Calculated properties

r²SCAN+rVV10 run on ZrSSe (P-3m1), nanosheet, 1-layer slab (remark: doubtful) finished: IP = 6.8 eV
r²SCAN+rVV10 run on NbP (niobium phosphide) (I41md), (110) slab, thickness t = 5.9 Å finished: work function Φ = 3.8 eV
PET-OMat-S (machine-learned potential) run on Fe4Sb3AsS4 (P1) finished: volume = 16 Å³/atom
optB88-vdW run on Pt10In2AsP (Pmmm), neutral As-on-In antisite, 28-atom cell finished: electronic DOS in a window of about ±0.4 eV centered on the Fermi energy = 0.316 states/eV per atom
LDA run on PdAu (R-3m), Pt(Au) center, on 1 of 16 sublattice sites (remark: doubtful) finished: electronic DOS in a window of about ±0.4 eV centered on the Fermi energy = 0.715 states/eV per atom
LDA run on HfZrN2 (P4/mmm), W(Zr) center, -0.8% (001) epitaxial strain, dopant fraction 1/8 (remark: doubtful: it includes the strain energy of another functional's geometry) finished: substitution energy E_sub = 3.8 eV
PBE run on Nb2O5 (niobium pentoxide) (Pmmn), (010) slab, thickness t = 6.4 Å (remark: doubtful: it includes the strain energy of another functional's geometry) finished: specific surface energy = 0.5 J/m^2
PBE0@PBE run on In3Al2GaZn3O12 (Cm) finished: calculated E_gap = 4.1 eV
PBE+D3(BJ) run on Sb2SSeTe (R3m) finished: elastic stiffness coefficient c13 = 24.39 GPa, elastic stiffness coefficient c33 = 44.32 GPa, elastic stiffness coefficient c44 = 31.68 GPa, Hill-averaged Poisson ratio = 0.239
rev-vdW-DF2 run on In2TeSe (Cm), sheet, 2 layers finished: direction-averaged hole mass mh (harmonic mean) = 1.547 mₑ
rev-vdW-DF2 run on Hf4ZrCN4 (Imm2) finished: volume = 12 Å³/atom
PBE run on GaAlN2 (P3m1), In substituting for Ga (site 1 of 2), 1 in 8 (remark: doubtful: it includes the strain energy of another functional's geometry) finished: substitution energy E_sub = 1.6 eV